4Hb-TaS2, freestanding sheet, 1L | rMS-RPBEl | density of states within about 0.2 eV of the Fermi energy: 0.505 states/eV per atom
Al (001) (P4_132), 8.7 Å thick layer | mBEEF | density of states within about 0.2 eV of the Fermi energy: 0.381 states/eV per atom
Ca2PtAu (110) (P4/mmm), 5.0 Å thick layer | DFT-PBEsol (remark: doubtful) | density of states within about 0.2 eV of the Fermi energy: 0.392 states/eV per atom
Pd5Au7 (100) (C2/m), 19.3 Å thick layer | rev-vdW-DF2 | density of states within about 0.2 eV of the Fermi energy: 0.596 states/eV per atom
CaLaSi2 (Cmcm), (001) surface, 16.4 Å film | GAM | density of states within about 0.2 eV of the Fermi energy: 0.608 states/eV per atom
RhPt5 (100) (Cmmm), 9.7 Å thick layer | DFT-r2SCAN | density of states within about 0.2 eV of the Fermi energy: 1.746 states/eV per atom
CaRuIrSi2 (100) (I-4m2), 4.1 Å thick layer | DFT-HSE06 | density of states within about 0.2 eV of the Fermi energy: 0.523 states/eV per atom
Cu2Ge (001) (P4/nmm), 11.9 Å thick layer | HISS (remark: doubtful) | density of states within about 0.2 eV of the Fermi energy: 0.300 states/eV per atom
Sc3Rh (Pnma), (010) surface, 12.6 Å film | DFT-r2SCAN | density of states within about 0.2 eV of the Fermi energy: 1.190 states/eV per atom
PdAuSnBi (P3m1) | BLYP | density of states within about 0.2 eV of the Fermi energy: 0.415 states/eV per atom | mean magnitude of the group velocity on the Fermi surface: 9.166 10⁵ m/s
ordered Ba0.5Sr1.5Zn (110) (P4mm), 8.3 Å thick layer | HISS (remark: doubtful) | density of states within about 0.2 eV of the Fermi energy: 0.916 states/eV per atom
Mn2ZnC (11-20) (R-3m), 8.4 Å thick layer | DFT-r2SCAN | density of states within about 0.2 eV of the Fermi energy: 0.476 states/eV per atom | spin polarization near E_F: -24.26 % | largest atomic spin magnetic moment: 3.298 Bohr magnetons